DFT results

When As4TeSeS3 in P21, no. 4 is calculated with r2SCAN+D4, the D$_{calc}$ is 3.98 g/cm³.

When Na$_2$Ca$_2$ThO$_5$ in C2/m is calculated with r²SCAN, the ΔH$_f$ is -3.0 eV per atom.

We ran GGA-PBE on CsScSn2S6 in C2/m and found that its D$_{calc}$ is 3.19 g/cm³, its energy above the lowest-energy combination of other phases is -28 meV/atom and its cohesive energy is 3.93 eV per atom.

When Se$_3$Br$_2$ in C2/m is calculated with r2SCAN+D4, the magnetization M is 0.0 μ_B/atom.

When PrAuAs$_2$ in Cmce is calculated with r²SCAN (remark: 4f moments left out), the magnetization M is 0.0 μ_B/atom.

When Lu4Mn in P-3m1 is calculated with r²SCAN (remark: the magnetic order is undecided), the largest local moment is 4.09 Bohr magnetons, the spontaneous magnetization is 0.00 T, the magnitude of the spin polarization at the Fermi level is 0.0 % and the ferromagnetic stabilization energy relative to the lowest competing magnetic order is -0.4 meV per magnetic atom.

When LiBeF$_3$ in R$\bar{3}$c is calculated with r²SCAN, the ΔH$_f$ is -3.3 eV per atom. Experiment gives LiBeF3 (phase not stated) a formation enthalpy of -394.8 kcal/mol (298 K).

We ran r2SCAN+U on Li$_2$MgF$_4$ in C2/m and found that its ΔH$_f$ is -3.4 eV per atom.

When TlAuCl$_2$ in I4/mcm is calculated with r2SCAN+rVV10, the calculated min. direct gap is 1.43 eV.

We ran r²SCAN on CdHfF6 in Fm-3m and found that its ΔH$_f$ is -3.5 eV per atom.

We ran HSE on NaClO4 in P-43m and found that its calculated min. direct gap is 7.69 eV, its D$_{calc}$ is 2.41 g/cm³ and its energy above the lowest-energy combination of other phases is 160 meV/atom. Experiment gives NaClO4 (phase not stated) a density of 2.499 g/cm³ (orthorhombic).

When LaBiOSe2 in R-3m is calculated with r2SCAN+rVV10, the ΔH$_f$ is -1.9 eV per atom.